Simulation summary

Within DFT-HSE06, CuAgO (Cmme) (remark: doubtful: it includes the strain energy of another functional's geometry) is found to have an energy of mixing from Cu2O and Ag2O in the Pn-3m structure of -26.98 meV/atom.